DFT results

compound; space group; system; functional; remark; result; measured
NbRh8; I4/mmm; (001) surface, 5.7 Å film; HSE12s; -; calculated band gap Eg 0.00 eV; -
LaAg5; F-43m; neutral Ag-on-La antisite, 24-atom cell, La-rich; PET-OMAD-S (machine-learned potential); -; defect formation energy 2.51 eV; -
cubic BiAgSrBa; F-43m; -; LDA; doubtful: the gap is so narrow that the bands may be crossed or inverted; calculated band gap Eg 0.08 eV; -
cubic GaZnRhIr; F-43m; -; rev-vdW-DF2; -; "electronic density of states near the Fermi level (within about 0.2 eV) 0.248 states/eV per atom; Fermi-surface average of vF 9.018 10⁵ m/s"; -
orthorhombic trivanadium heptoxide (V3O7); Pmmn; -; HISS; -; "calculated gap between the highest occupied and lowest unoccupied levels 3.049 eV; largest local magnetic moment (spin contribution) 0.775 μB"; -
monoclinic silicon (Si); C2/m; -; DD-r2SCANH; -; "calculated largest Eg near the Fermi energy 1.308 eV; calculated gap between the highest occupied and lowest unoccupied levels 1.308 eV"; Si (Fd-3m): band gap = 1.17 eV (indirect)
anti-rutile dititanium nitride; -; tungsten-on-titanium substitution, 1 out of 16; optB86b-vdW; doubtful: it includes the strain energy of another functional's geometry; ΔE_sub 1.47 eV; -
Mg5Y; P4/mmm; (101) surface, 10.0 Å film; LDA; -; workfunction 3.76 eV; -
rhombohedral Zr2S3; R-3; hafnium-on-zirconium substitution (site 2 of 3), 1 out of 16; r2SCAN+SOC; -; electronic density of states near the Fermi level (within about 0.4 eV) 0.413 states/eV per atom; -
monoclinic Zn6Cu2Mn; C2/m; (0 1 0) surface plane, d_slab = 7.6 Å; HSE; not the ground state; calculated band gap Eg 0.00 eV; -
orthorhombic Ga5In2P2As5; Imm2; neutral phosphorus-on-arsenic antisite defect (site 4 of 5), vs. pure elements, 28 atoms/cell; r²SCAN; -; defect formation energy -0.06 eV; -
BiAu; -; (110) surface slab, approximately 10 Å thick, with Pd on the outermost Au sites; HISS+SOC; -; workfunction 4.23 eV; -
tetragonal AgBaO2; P4/mmm; -; r²SCAN; -; "unit-cell parameter a 4.274 Å; lattice parameter c 3.662 Å"; -
In3Ga2Al2P7; R3m; neutral Ga vacancy (site 1 of 2), 42-atom cell; HSE; -; "calculated largest Eg near the Fermi energy 0.650 eV; calculated gap between the highest occupied and lowest unoccupied levels 0.000 eV"; -
monoclinic CoTiSi; P21/m; -; r²SCAN; -; electronic density of states near the Fermi level (within about 0.4 eV) 0.686 states/eV per atom; -
Cs2CeI6; Fm-3m; (111) surface, 13.6 Å film; HSEsol; -; E_vac − E_VBM 6.42 eV; -
orthorhombic In2Ni; Fddd; (0 1 0) surface plane, d_slab = 4.7 Å; HSE; doubtful: the k-mesh, or the interpolation on it, may be too coarse; workfunction 4.11 eV; -
trigonal AuYSi; P31m; lithium-on-gold substitution, 1 out of 9; HSE; -; electronic density of states near the Fermi level (within about 0.4 eV) 0.131 states/eV per atom; -
tetragonal BiRuSc2; P4/mmm; -; LDA; doubtful; "electronic density of states near the Fermi level (within about 0.2 eV) 0.302 states/eV per atom; Fermi-surface average of vF 6.325 10⁵ m/s"; -
orthorhombic NiHfSc; Pnma; (0 0 1) surface plane, d_slab = 11.4 Å; r2SCAN+rVV10; -; calculated band gap Eg 0.00 eV; -
Ge3Sb2SeTe5; P1; -; BEEF-vdW; doubtful; electronic density of states near the Fermi level (within about 0.4 eV) 0.276 states/eV per atom; -
monoclinic Ni2CoTiSi2; P21/m; (0 0 1) surface plane, d_slab = 13.9 Å; HISS; doubtful: it includes the strain energy of another functional's geometry; surface energy γ 2.73 J m⁻²; -
monoclinic InSc4YN6; Pm; -; r²SCAN; -; "calculated largest Eg near the Fermi energy 0.938 eV; calculated gap between the highest occupied and lowest unoccupied levels 0.938 eV"; -
orthorhombic Zn6Sr5; Cmmm; neutral zinc monovacancy (site 1 of 3), supercell size: 33 atoms, chemical potential limit: Sr-rich; MS1; doubtful: it includes the strain energy of another functional's geometry; defect formation energy 0.31 eV; -